First-principles data

DFT-r2SCAN predicts that Cu3 Pt4 Sb1 (I4/mmm) has a ΔE<sub>f</sub> of -0.2 eV per atom.